First-principles data

r2SCAN run on DyAlB4 in Pbam finished: enthalpy of formation = -0.55 eV/atom
HSE06 run on KAlSb4 in Pnma finished: calculated E_gap = 0.71 eV
r²SCAN+DMFT at 600 K with no U on the anions, paramagnetic, from the conductivity under 0.5 eV run on CoNiO₃ in #2, double counting: following, bands: r2scan, kelvin: 600, wavelength: 633 (remark: as a metal, which may be false) finished: effective plasma frequency ωp from the DMFT optical spectral weight below 0.5 eV = 2.46 eV
Meep, on r²SCAN with the gap of HSE06 run on IrNiFe₂TaTi₃As₄ in #25 finished: WGP extinction ratio at 365 nm = 51.8 dB, transmittance of the wire-grid polariser at a wavelength of 365 nm = 57 %
r2SCAN run on Mg₃TeO₆ (magnesium orthotellurate) in #146 finished: crystal density = 4.68 g/cm^3, E_compound − E_competing phases = 11 meV atom⁻¹, cohesive energy (E_coh) = 4.78 eV/atom [experiment: Mg3TeO6 (rhombohedral Mg3TeO6 type, R-3): density = 4.47 g/cm³ (X-ray density)]
Boltzmann equation in r²SCAN, with S's mass set to 40 run on Zn3CoS4 in I-42m, temperature: 300, mass of: S, mass: 40.0 finished: mean relative phonon linewidth at 300 K (BTE, r2SCAN, one element's mass changed) = 1.57 %, coherence fraction κC/(κP + κC) at 300 K from r2SCAN BTE calculations with one element's mass modified = 0.56 %, four-phonon contribution to the total scattering rate of heat-carrying phonons at 300 K with one element's mass modified (BTE, r2SCAN) = 18.9 %, phonon mean free path at 50% cumulative lattice thermal conductivity at 300 K (BTE, r2SCAN, one element's mass changed) = 486.5 nm
r²SCANh run on Ti₃Bi₂O₉ in #158 finished: volume per atom = 12.6 A^3/atom
r²SCAN+U run on TiFeBiBaO₆ in #26 finished: bulk modulus B0 = 101 GPa